monoclinic Ga₂AlS₃Cl₃ (space group Pc) / DFT (PBE) / density: 2.36 g/cm³ / cohesive energy: 3.50 eV/atom
rhombohedral KAgPdCl₆ (space group R3) / r²SCAN+rVV10 / density: 3.43 g/cm³ / energy above competing phases: 58 meV/atom / cohesive energy: 2.83 eV/atom
rhombohedral ordered Hf₁.₅Zr₁.₅N₄ (space group R3̄m) / r²SCAN+rVV10 / density: 8.19 g/cm³ / energy above competing phases: 57 meV/atom / cohesive energy: 7.31 eV/atom
tetragonal BaNdTi₂O₆ (space group P4/mmm) / DFT (PBE) / density: 6.26 g/cm³ / energy above competing phases: 6 meV/atom / states at Fermi level: 0.29 per eV per atom
orthorhombic Ir₂S₃ (space group Pbcn) / r2SCAN meta-GGA / density: 10.10 g/cm³ / cohesive energy: 5.13 eV/atom; vs experiment: density = 10.2 g/cm³, cohesive energy = 5.06 eV per atom
rhombohedral HoAgSe₂ (space group R3̄m) / r2SCAN meta-GGA / density: 5.96 g/cm³ / energy above competing phases: 79 meV/atom; vs experiment: HoAgSe2 (tetragonal, AgYbS2 type, I41md): density = 7.42 g/cm³ (X-ray)
Ca3Mn2CoSi3 (space group C2/m) / r2SCAN meta-GGA / density: 3.44 g/cm³ / energy above competing phases: 68 meV/atom / cohesive energy: 3.96 eV/atom / states at Fermi level: 0.26 per eV per atom
CsCo2S2 (space group I4/mmm) / DFT (PBE) / density: 5.23 g/cm³ / energy above competing phases: 27 meV/atom / cohesive energy: 3.99 eV/atom / states at Fermi level: 0.82 per eV per atom